Simulation summary

We ran scalar-relativistic ωB97M-V on a two-atom system of uncharged Be and Cu in free space (lowest electronic state found, head-on collision, by centre-of-mass energy) (remark: not checked against measurements) and found that its distance of closest approach (at 1 eV) is 1.504 Å, its distance of closest approach (at 3 eV) is 1.367 Å, its distance of closest approach (at 10 eV) is 1.134 Å, its distance of closest approach (at 30 eV) is 0.896 Å, its distance of closest approach (at 100 eV) is 0.666 Å and its distance of closest approach (at 300 eV) is 0.4741 Å.
We ran scalar-relativistic LDA on a two-atom system of uncharged Ge and Pt in free space (lowest electronic state found, head-on collision, by centre-of-mass energy) (remark: not checked against measurements) and found that its distance of closest approach (at 1000 eV) is 0.673 Å and its distance of closest approach (at 3000 eV) is 0.4982 Å.